DFT results

We ran HSE06 ΔSCF on r2SCAN+rVV10 geometries on a surface O atom (bonded to Zr, and to Al of the adsorbate; accepting an H bond from O; 0.3 Å above the adsorbate-free surface's top heavy atom) beside the adsorbed product of the step O-H* + AlMe2Cl → O-AlMeCl* + CH4 on ZrO₂(1̄11) (monoclinic, hydroxylated, bridging OH at 4.5 nm⁻²) (areal coverage of 0.75 per square nanometer) (remark: its lab check passed, but had no case like this; the product may have lower forms) and found that its O 1s binding energy (referenced to the vacuum level of the adsorbate-free surface, calibrated to one measured line) is 534.04 eV and its EB(O 1s) − EB(substrate O 1s) is -0.59 eV.
When NH₂ on the α-cristobalite SiO₂(101) facet with 4.9 Cl atoms per nm² (molecularly adsorbed at 0.61 per nm²) is calculated with rev-vdW-DF2//r2SCAN+rVV10 (remark: not checked against measurements; at best metastable, as a reacted form is lower in r2SCAN+rVV10), the adsorption energy, negative when adsorption is favourable is -0.44 eV.
We ran harmonic transition-state theory on RPBE//rev-vdW-DF2 on the surface reaction SiH₄_ad → SiH₃_ad + H_ad on Si-terminated NbSi₂(101̄2) in the presence of 5.2 coadsorbed I per nm² (supercell area of 1.53 nm²) (remark: the layer rearranges into a higher form than its reference, and a lower one may exist; an adsorbed state may be short-lived; the surface itself rearranges) and found that its log10 kb (s⁻¹ per site, unit coverages) at 300 °C is 6.2.
We ran HISS + transition-state theory with r2SCAN prefactors on interstitial H in non-crystalline InGaZnO₄ (realization no. 4 of the 168-atom cell) (remark: a learned potential made the glass; the activation energy is too high, to judge by measurements) and found that its log10 of the diffusion pre-exponential factor D0 in cm²/s, charge state +1, 100 to 400 °C is -0.5.